PBEsol on HSE06 geometries run on alpha-GaN, Ga-on-N antisite (Ga_N), charge +2, spin 1, about C3v symmetry, nucleus: Ga with 3 N at 1.90 to 1.92 Å and 1 Ga at 2.37 Å, 2.37 Å from the atom with the most spin, mean of 3 alike (remark: the isotropic part lacks core polarization) finished: isotropic ⁶⁹Ga hyperfine coupling a = 124 MHz, axial ⁶⁹Ga hyperfine coupling b (A∥ = a + 2b) = 30.2 MHz